Sr3ZnCoO6(001) in No. 15 (top layer O, then Sr, from the bulk band edges) was studied in r2SCAN+U, where its E_vac − E_CBM equals 3.18 eV.

Ba2In2O5(10-1) in No. 15 (top layer In2O3, then Ba2O2, from the bulk band edges) was studied in HSE06, where its E_vac − E_CBM equals 4.13 eV.